[harmonic transition-state theory on r2SCAN+rVV10//rev-vdW-DF2] reaction Me-amd* → CH3NC(CH3)NCH2* + H* on Rh(111), Me-amd: N,N'-dimethylacetamidinate (remark: the same calculation in rev-vdW-DF2 missed its lab check on barriers; the slab's lower magnetic state isn't used): log10(k_1/s⁻¹), forward step, T = 200 °C = 9.9, log10(k_1/s⁻¹), forward step, T = 300 °C = 10.5, log10(k_1/s⁻¹), forward step, T = 400 °C = 10.9, log10 of the reverse rate constant in s⁻¹ at 300 °C, per site at unit coverages = 5.6
[harmonic transition-state theory on rev-vdW-DF2] CH2CHCH2O* → CHCHCH2O* + H* on Co(0001) (remark: this method missed its lab check on barriers): log10(k_1/s⁻¹), forward step, T = 200 °C = 8.5, log10(k_1/s⁻¹), forward step, T = 300 °C = 9.4, log10(k_1/s⁻¹), forward step, T = 400 °C = 9.9, log10 of the reverse rate constant in s⁻¹ at 300 °C, per site at unit coverages = 8.9